DD-r²SCAN predicts that the Zn_Ga–Zn_Ga center in InGaZnO4 (P2/m) (ordered cation sublattice, most stable configuration taken separately for each charge state) (remark: not checked against measurements) has a relaxation volume ΔV_rel of the 0 charge state of 8.0 Å^3.
DFT-HSE06 gives Ir on Si's site in zinc-blende SiGe (F-43m) (an ordered alloy, in its lowest form at each charge) (remark: the same atoms are lower as another defect; the spin is unsure; not checked against measurements) a relaxation volume in charge state -1 with the Fermi level at the valence band maximum of -1.2 Å^3, a relaxation volume in charge state -1 with the Fermi level at the conduction band minimum of 1.7 Å^3, a lower bound over defect orientations of the formation energy change per unit tensile biaxial strain in the (001) plane, charge -1, Fermi level at VBM of -73 meV/%, a biaxial strain coefficient of the defect formation energy ((001) plane, tensile positive), highest value over all orientations, charge state -1, Fermi energy at the valence-band edge of 48 meV/%, a lowest slope of formation energy vs. tensile strain among defect orientations, uniaxial stress along [110], charge -1, Fermi level at the valence band maximum of -119 meV/% and a max. dE_f/dε over orientations (uniaxial stress ∥ [110], tensile ε > 0, q = -1, E_F = E_VBM) of 49 meV/%.